| Compound | Space group | Case | Functional | Remark | Substitution energy [eV] |
|---|---|---|---|---|---|
| TaCr2 | Fd-3m | Sc at the Ta position (ScTa), 1 in 8 | hybrid DFT (HSE06) | - | 0.55 |
| Sc2Rh3Sn2 | R3m | Bi substituting for Sn (11-fold site), 1 in 8 | DFT (PBEsol) | - | 0.34 |
| IrSn | P-3m1 | Ni substituting for Sn, 1 in 18 | DFT (PBEsol) | doubtful | 2.70 |
| Hf3GeO8 | I-42m | Sc at the Hf position (ScHf) (8-fold site), 1 in 12 | DFT (r2SCAN) | doubtful | 3.05 |
| RhSn2 | I4/mcm | Sc at the Sn position (ScSn), 1 in 16 | DFT (r2SCAN) | - | -1.61 |
| Ca8As5P | I-4 | Ge at the As position (GeAs) (site 1 of 2), 1 in 10 | r2SCAN+SOC | doubtful: it includes the strain energy of another functional's geometry | 1.67 |
| Ti4Co7Ge6 | Im-3m | Re substituting for Ti, 1 in 8 | vdW-DF3-opt2 | - | 2.85 |
| Si6Ge5Sn | P-4m2 | As substituting for Ge (site 3 of 3), 1 in 20 | SevenNet-l3i5 (machine-learned potential) | - | 0.16 |